Crystal & Symmetry & Case & Functional & Remark & Result \\
\hline
amorphous In2O3 & - & O atom (bonded to 4 In; 3.02 Å from the defect) at an O vacancy with one H 2.6 Å away (charge -1; as H on metal; the missing O was bonded to 4 In; the metals nearest to the vacant site are In at 1.8 Å, In at 2.1 Å, In at 2.3 Å, In at 3.0 Å and In at 3.9 Å) & LAK on r²SCAN geometries & such values missed their lab check; a learned potential made the glass; it may ionize in a larger cell; metals trap two of the electrons, and in HSE06 such forms are almost never as stable as charge +1 & quadrupole coupling C_Q of ¹⁷O 5.09 MHz \\
HfZrO4 & Pc & La on Hf's site next to W on Hf's site, polar orthorhombic phase, Hf and Zr in alternate (001) planes, charge -2, spin 3/2, about C1 symmetry & hybrid DFT (HSE06) & - & net spin on all the Hf atoms 0.03 electrons; net spin on all the La atoms 0.01 electrons; net spin on all the O atoms 0.62 electrons; net spin on all the W atoms 2.19 electrons; net spin on all the Zr atoms 0.15 electrons \\
α-cristobalite SiO2(101) terminated by 4.9 non-geminal single silanol groups per nm² & - & reaction O-Hf(NEt2)3* + H → O-Hf(NEt2)2* + HNEt2 (ligand's removal by a hydrogen atom; following O-H* + Hf(NEt2)4 → O-Hf(NEt2)3* + HNEt2; the grafted Hf is bonded to one O and one OH of the surface), slab model with a 1.63 nm² lateral cell & RPBE//r²SCAN+rVV10 & not checked against measurements; a lower path may exist & activation barrier (from the start of the path) 0.35 eV; transition-state energy (relative to the separated reactants) 0.43 eV; reverse barrier (from the adsorbed products) 1.18 eV; overall barrier (largest rise from any state to a later one, desorption included) 0.43 eV \\
(-111) face of monoclinic-phase HfO2 hydroxylated to 2.3 terminal and 2.3 bridging OH nm⁻² with 2.3 coadsorbed H2O nm⁻² & - & C atom (in C4H10AlO; bonded to H, O and 2 C) of the adsorbed product of the step O-H* + AlMe2(OiPr) → O-AlMe(OiPr)* + CH4, surface coverage 0.76 nm⁻² & r²SCAN+rVV10 & the product may have lower forms & bond length C-H 1.10 Å; bond length C-O 1.44 Å; bond length C-C 1.52 Å; height above the adsorbate-free surface's top heavy atom 1.0 Å \\
a-In–Ga–Zn–O with cation ratio In:Ga:Zn = 2:1:3 & - & O atom (bonded to 1 In and 3 Zn; 3.06 Å from the defect) at interstitial H (charge -1; as a hydroxyl; nearest metals Zn at 2.2 Å, In at 2.4 Å, In at 2.6 Å, Zn at 2.7 Å and Zn at 2.8 Å) & DFT (r2SCAN) & such values missed their lab check; a learned potential made the glass; it may ionize in a larger cell; metals trap two of the electrons, and in HSE06 such forms are almost never as stable as charge +1 & quadrupole coupling C_Q of ¹⁷O -3.35 MHz; field-gradient asymmetry η 0.30 \\
the reaction Al(N(CH3)2)2(Me-amd)* → Al(N(CH3)2)2* + Me-amd* on Al-terminated NiAl(100) & - & Me-amd: N,N'-dimethylacetamidinate & optB88-vdW//rev-vdW-DF2 & the same calculation in rev-vdW-DF2 missed its lab check; the barrier may be far too high, as the path may not begin at the reactant's lowest pose & activation barrier from the adsorbed reactant 0.68 eV; energy of the transition state relative to the gas-phase reactant -3.48 eV \\
Si & P6_3/mmc & brittle cleavage parallel to the (0001) crystallographic plane, 2H hexagonal polytype of the diamond structure & DFT (r2SCAN) & this method missed its lab check; may depend on the slab's thickness; leaves out plastic flow and lattice trapping & Griffith mode-I fracture toughness 0.73 MPa m^0.5 \\
ring cleavage of surface-bound cyclo[C(CHCH)CHCHCHCH] to give the open-chain species CHCHCHCHCCHCH* on Rh(100) & - & - & harmonic transition-state theory on rev-vdW-DF2 & this method missed its lab check on barriers & log10 of the forward rate constant in s⁻¹ (200 °C) 2.5; log10 of the forward rate constant in s⁻¹ (300 °C) 4.4; log10 of the forward rate constant in s⁻¹ (400 °C) 5.7; log10 of the backward rate constant in s⁻¹ (300 °C) 7.6 \\
NH3* + I* → NH2* + HI* on Mo(321) predosed to 6.3 I per nm² & - & slab area 1.11 × 10⁻¹⁴ cm² per cell & RPBE//rev-vdW-DF2 & an adsorbed state may be short-lived & reverse activation barrier from the separately adsorbed products 0.58 eV \\
Pd(111) with 3.8×10¹⁴ Br/cm² on its terrace & - & etch step *PdBr + *Br → PdBr2(g) (the Pd is an adatom, and takes Br from the terrace), periodic surface cell, 1.05 nm² in area & RPBE//r²SCAN+rVV10 & not checked against measurements; its electronic state is in doubt; the open-shell product is less sure & reaction energy (to the separated products) 1.63 eV; desorption energy of the gaseous product 1.98 eV; desorption energy of the gaseous product (from its lowest adsorbed form found) 2.09 eV \\
amorphous In-Ga-Zn oxide (In:Ga:Zn = 10:1:1) & - & O atom (bonded to 4 In at 2.13 to 2.32 Å), defect-free, quenched sample 5 & r²SCAN with semicore states & such values missed their lab check; a learned potential made the glass & quadrupole coupling C_Q of ¹⁷O -0.81 MHz \\
bare C54-TiSi2(001) & - & O atom (bonded to S, and to Si and Ti of the surface) of intact adsorbed SO2, coverage 0.64 per nm² & r²SCAN on r²SCAN+rVV10 geometries & the thin slab distorts; the surface is metastable, as it has a lower form; at best metastable, as a reacted form is lower & Bader charge of O (ground state) -1.35 e; Bader charge of O (with the core hole, counting its charge) -0.85 e; adsorbate's gain of Bader electrons with the core hole (which overstates the charge transfer) 0.58 \\
the reaction Pt(MeCp)(CH3)3(g) + 9 (CH3)2NNH2(g) → Pt(s) + 9 CH3NCH2(g) + 9 HCN(g) + 17 H2(g) & - & - & ωB97M-V with measured sublimation enthalpies & this method missed its lab check & reaction enthalpy at 298 K 11.65 eV \\
CH3 adsorbed on Si-terminated PtSi(011) (axes b < a < c) precovered with 3.8 CH3 per nm² & - & slab area 1.58 × 10⁻¹⁴ cm² per cell & r²SCAN+rVV10//rev-vdW-DF2 & the same calculation in rev-vdW-DF2 missed its lab check on clean surfaces & adsorption energy (negative if bound) -2.96 eV; change in adsorption energy from the clean surface (positive if weaker) 0.12 eV \\
pristine β-Ga2O3(010) & - & ligand transfer O* + COF2 → O-COF* + F*, which hands F to a top Ga atom (originally bonded to 3 O), periodic surface cell, 1.37 nm² in area & r²SCAN+rVV10 & not checked against measurements; no saddle was found; the barrier from the intact adsorbed state is unknown; the surface is metastable, as it has a lower form & activation barrier (from the start of the path) 0.00 eV \\
diamond-cubic Ge & Fd-3m & C on Ge's site next to a vacancy of Ge, in its lowest form at each charge & hybrid DFT (HSE06) & - & lowest principal value of the elastic dipole (positive if it expands the crystal) (charge -2, Fermi level at the valence band top) -22.5 eV; middle principal value of the elastic dipole (positive if it expands the crystal) (charge -2, Fermi level at the valence band top) -14.0 eV; highest principal value of the elastic dipole (positive if it expands the crystal) (charge -2, Fermi level at the valence band top) -6.8 eV \\
a-In-Zn-O (cation ratio In:Zn = 2:1) & - & O atom (bonded to 1 In and 3 Zn; 3.63 Å from the defect) at an O vacancy with one H 2.7 Å away (charge -1; as H on metal; the missing O was bonded to 3 In and 1 Zn; the metals nearest to the vacant site are In at 1.5 Å, In at 2.1 Å, Zn at 2.2 Å, In at 2.4 Å and In at 3.7 Å) & DFT (r2SCAN) & such values missed their lab check; a learned potential made the glass; it may ionize in a larger cell; metals trap two of the electrons, and in HSE06 such forms are almost never as stable as charge +1 & quadrupole coupling C_Q of ¹⁷O 2.47 MHz; field-gradient asymmetry η 0.26 \\
4H-CSi & P6_3mc & P_Si-Sc_Si associate, 4H polytype, charge +1, spin 1/2, on the quasi-cubic site of Si and the quasi-cubic site of Si, about C1 symmetry, nucleus: C with 4 Si at 1.87 to 1.90 Å, 2.81 Å from the atom with the most spin & hybrid DFT (HSE06) & - & principal ¹³C hyperfine value (smallest in size) 4.97 MHz; principal ¹³C hyperfine value (middle in size) 5.15 MHz; principal ¹³C hyperfine value (largest in size) 26.5 MHz; core-polarization part of the isotropic ¹³C hyperfine coupling -7.73 MHz \\
C-type O3Y2 & - & F_O-Ge_Y associate, charge 0, on the Y site with 6 O at 2.28 Å, atom: F with 3 Y at 2.25 to 2.42 Å and 2 O at 2.75 to 2.78 Å, part of the defect & r²SCAN ΔSCF & such values missed their lab check, which had only other elements & core-level F 1s binding-energy shift (relative to F on O's site at charge +1) -1.06 eV; initial-state part of the F 1s shift (relative to F on O's site at charge +1) -0.99 eV; final-state (screening) part of the F 1s shift (relative to F on O's site at charge +1) -0.07 eV \\
Cu-doped Σ9 (114)[1-10] symmetric tilt grain boundary of fcc Ir & - & Γ = 1/1.25 atoms/nm² & RPBE & only its sign in r2SCAN was checked against measurements; the parted cell's thin grains changed as it relaxed & Rice-Wang change in the work of separation per solute atom (negative if embrittling) (solute left where the cleavage finds it) -0.35 eV \\
Ru(C2H4)Cl3 on the Al/Ru-terminated (110) surface of RuAl & - & - & rev-vdW-DF2 & this method missed its lab check & formation energy (against Ru(s), CH4(g), HCl(g) and H2(g)) -1.43 eV \\
H3O⁺-mediated Si–O bond hydrolysis in Si(OH)3–OSiH3 (SiO2 cluster model) in aqueous solution & - & 4 additional explicit H₂O, etchant at 1 mol L⁻¹, associative reaction path & r²SCAN-D4/SMD//B3LYP-D4 & this method missed its lab check; probably too high, as the hydronium must stay beside the bond & Gibbs energy of the reactant complex relative to the separated reactants (25 °C) 19.7 kJ/mol; Gibbs energy of the first intermediate relative to the separated reactants (adduct, 25 °C) 59.0 kJ/mol; Gibbs energy of the second intermediate relative to the separated reactants (adduct, 25 °C) 76.7 kJ/mol; Gibbs energy of the third transition state relative to the separated reactants (Si-O breaks and 2 H transfers, 25 °C) 74.9 kJ/mol; Gibbs energy of the product complex relative to the separated reactants (25 °C) 36.1 kJ/mol \\
elementary step SiH3Cl* → SiH2Cl* + H* on the F-precovered (10.2 per nm²) Si-terminated IrSi(011) surface, axes b < a < c & - & slab area 1.57 × 10⁻¹⁴ cm² per cell & r²SCAN+rVV10//rev-vdW-DF2 & the same calculation in rev-vdW-DF2 missed its lab check on clean surfaces' barriers; the layer has a lower arrangement that the search missed; the saddle has no imaginary mode on a rigid slab; the surface itself rearranges; counts from the reactant's rearranged layer; the top may be too high, as its layer is in a higher form than the reactant's; the search may have missed a lower arrangement of the layer; may include a further rebuilding of the surface; any barrier to entering the layer is left out; DFT didn't follow the whole path & energy of the transition state relative to the gas-phase reactant -0.47 eV \\
Ta replacing Cu at the (112)[1-10] STGB in θ-CuAl2 & - & Γ = 1/0.83 atoms/nm² & DFT (r2SCAN) & not checked against measurements; may depend strongly on the coverage; the fracture surfaces are metastable & Rice-Wang change in the work of separation per solute atom (negative if embrittling) (solute left where the cleavage finds it) 0.99 eV; change in the work of separation per area (solute left where the cleavage finds it) 0.19 J/m²; free-surface segregation energy from a substitutional site in bulk CuAl2 (negative if bound) (solute left where the cleavage finds it) -0.59 eV \\